Simulation summary

Formula & Space group & Functional & States at the Fermi level per eV per atom of its element (Ca 3d) & States at the Fermi level per eV per atom of its element (Al 3p) & States at the Fermi level per eV per atom of its element (Si 3p) \\
\hline
calcium aluminum silicide (CaAlSi2) & P-3m1 & r²SCAN & 0.19 & 0.022 & 0.14 \\